orthorhombic Ru2BiKO6 (Imm2, no. 44), -4.5% [001] uniaxial strain, lateral dimensions fixed; vdW-DF-C09; net magnetic moment 0.30 μB per atom
HfWTi2O8 (C222), +2% biaxial strain in the (001) plane; revPBE; net magnetic moment 0.15 μB per atom